Computed values

According to HSE06, SbSc2Se (space group R-3m) has a calculated band gap of 0.00 eV.

At the HSE06 level, the (11-20) AlCZr2 surface (space group R-3m) (8.2 Å film) shows a work function φ of 2.96 eV.